Simulation summary

According to HSE06+D3, La3AgSnS7 (P63) has a theoretical smallest direct gap of 3.08 eV, a D_calc of 5.33 g/cc and an energy relative to competing phases of 2 meV atom⁻¹. When it is measured, the density is 5.158 g/cm³ (hexagonal, X-ray density).
According to HSE06 hybrid DFT, pyrite-type PtP2 (Pa-3) has a theoretical smallest direct gap of 2.12 eV.
According to HSE06 hybrid DFT, As2TeSe2 (C2/m, monoclinic) has a theoretical smallest direct gap of 1.13 eV.
At the HSE06 hybrid DFT level, LaVN3 (P1, triclinic) shows a theoretical smallest direct gap of 2.01 eV.
At the HSE06 hybrid DFT level, CaSn2O3 (Pnma, orthorhombic) shows a theoretical smallest direct gap of 2.35 eV.
At the HSE06 hybrid DFT level, chalcopyrite BeSnAs2 (I-42d) shows a theoretical smallest direct gap of 1.51 eV and a theoretical electronic band gap Eg with SOC included of 1.19 eV.
At the HSE06 hybrid DFT level, low clinoenstatite MgSiO3 shows a theoretical smallest direct gap of 6.75 eV. Experiment gives MgSiO3 (enstatite, Pbca) a band gap of 8.8 eV (300 K, normal-incidence specular reflectance).
According to HSE06 hybrid DFT, Cd4OSe3 (P-43m, cubic) has a theoretical smallest direct gap of 0.78 eV, a theoretical electronic band gap Eg with SOC included of 0.67 eV, a D_calc of 5.79 g/cc and an energy relative to competing phases of 79 meV atom⁻¹.